{"formula": "Ta₂V₂C₃", "sg": "R3m", "xc": "DFT (r2SCAN)", "a [angstrom]": 3.022, "unit cell dimension c [angstrom]": 29.53, "ρ [g/cm³]": 10.66, "⟨dNN⟩ [angstrom]": 2.098}
{"formula": "PbSiC₂", "sg": "Pmm2", "case": "at p = 0.5 GPa", "xc": "rev-vdW-DF2", "calculated energy band gap [eV]": 0.00}
{"formula": "YRu", "sg": "Pm-3m", "case": "-1.5% [111] uniaxial strain", "xc": "DFT-PBEsol", "near-Fermi-level density of states (DOS, window half-width ≈ 0.2 eV) [states/eV per atom]": 0.884, "mean Fermi speed [10⁵ m/s]": 5.431, "strain energy [meV atom⁻¹]": 1.247, "applied uniaxial stress (σ > 0 for tension) [GPa]": -1.525}
{"formula": "HgPbS₂", "sg": "P-4m2", "xc": "AK13", "hole effective mass (harmonic mean over directions) [m₀]": 1.038}
{"formula": "dolomite-type MgCdC2O6", "sg": "R-3", "case": "-3% uniaxial strain along [11-20]", "xc": "MACE-MPA-0 (machine-learned potential)", "strain energy [meV atom⁻¹]": 4.554, "applied uniaxial stress (σ > 0 for tension) [GPa]": -4.490}
{"formula": "CoNiInSb", "sg": "Pmma", "xc": "hybrid DFT (HSE06)", "remark": "doubtful: the cells may be in different spin or electronic states, so their differences needn't come from the stated change", "total magnetic moment per atom [μB/atom]": 0.36}
{"formula": "Cs₂PdHgBr₆", "sg": "I4/mmm", "case": "-2% [100] uniaxial strain", "xc": "PET-OMat-S (machine-learned potential)", "strain energy [meV atom⁻¹]": 0.492, "applied uniaxial stress (σ > 0 for tension) [GPa]": -0.248}
{"formula": "CaMg₆Pr", "sg": "P-6m2", "xc": "PBEsol+SOC", "near-Fermi-level density of states (DOS, window half-width ≈ 0.2 eV) [states/eV per atom]": 1.724, "maximum site-projected spin moment [Bohr magnetons]": 2.100, "maximum absolute m_orb over all atomic sites [Bohr magnetons]": 2.656}
{"formula": "β1-Cu₃Al", "case": "(110) plane strained biaxially by -1.5%", "xc": "SCAN+rVV10", "near-Fermi-level density of states (DOS, window half-width ≈ 0.2 eV) [states/eV per atom]": 0.248, "mean Fermi speed [10⁵ m/s]": 12.30, "strain energy [meV atom⁻¹]": 6.745, "mean in-plane normal stress in the tension-positive convention [GPa]": -4.929}
{"formula": "Mo4AuGeC2", "sg": "P-6m2", "case": "-1.6% uniaxial strain along [11-20]", "xc": "HISS", "near-Fermi-level density of states (DOS, window half-width ≈ 0.2 eV) [states/eV per atom]": 0.370, "strain energy [meV atom⁻¹]": 2.931, "applied uniaxial stress (σ > 0 for tension) [GPa]": -4.487}
{"formula": "CrOCl", "case": "two-dimensional crystal, in-plane uniaxial ε = -0.5%, ⊥ shortest lattice translation", "xc": "DFT-PBEsol", "valence band maximum below the vacuum level [eV]": 5.51}
{"formula": "UCuSb₂", "sg": "P4/nmm", "xc": "DFT (r2SCAN)", "total magnetic moment per atom [μB/atom]": 0.65}
{"formula": "ZrMn₂Al₅", "sg": "I4/mmm", "xc": "PET-OMat-S (machine-learned potential)", "average volume per atom [Å3/atom]": 15.3}
{"formula": "Fe2Co3Ni2", "sg": "R3m", "xc": "DFT (r2SCAN)", "ρ [g/cm³]": 8.722, "⟨dNN⟩ [angstrom]": 2.480, "a [angstrom]": 2.482, "unit cell dimension c [angstrom]": 43.45, "average distance from the Fe site to its 12 nearest neighbors [angstrom]": 2.513}
{"formula": "C4H12Br4CuN2", "sg": "C2/c", "case": "at 3 GPa", "xc": "r2SCAN+D3(BJ)", "maximum site-projected spin moment [Bohr magnetons]": 0.487}
{"formula": "Zr4PbC2Se", "sg": "P-6m2", "xc": "MACE-MPA-0 (machine-learned potential)", "lowest optical-branch frequency at the BZ center (negative for an imaginary mode) [1/cm]": 42.98}